Computed values

RPBE predicts that the (1 1 0) surface plane of CoNi$_{2}$B in Pnma, orthorhombic (slab: large) has a RPBE ΔE$_{ads}$(*C) of 1.50 eV, a RPBE ΔE$_{ads}$(*O) of -0.72 eV and a RPBE adsorption energy of C relative to that of O of 2.22 eV.